Compound, Case, Method, Remark, Result
P + Cd system (two neutral atoms in free space), "head-on impact, CM-frame energies, lowest electronic state obtained", scalar-relativistic CCSD(T), "not checked against measurements; less sure, as one determinant describes the pair poorly", distance of closest approach (at 1000 eV) 0.551 Å
Os + Tl system (two neutral atoms in free space), "head-on impact, CM-frame energies, lowest electronic state obtained", scalar-relativistic MP2, "not checked against measurements; lacks spin-orbit coupling, which matters here", distance of closest approach (at 100 eV) 1.290 Å
an isolated pair of neutral Ni atoms, "lowest electronic state found, head-on collision, by centre-of-mass energy", scalar-relativistic CCSD(T), "not checked against measurements; less sure, as one determinant describes the pair poorly", distance of closest approach (at 3 eV) 1.545 Å